Calculations on La on Zr's site next to Sc on Zr's site in monoclinic ZrO2 (space group P21/c) (charge -1, spin 1/2, about C1 symmetry, nucleus: Zr with 7 O at 2.02 to 2.37 Å, 2.09 Å from the atom with the most spin) with r2SCAN on HSE06 geometries (remark: this charge is never the stable one; the isotropic part lacks core polarization; in a test radical the isotropic part was over 25% off the all-electron value) yield an axial ⁹¹Zr hyperfine coupling b (A∥ = a + 2b) of -0.66 MHz.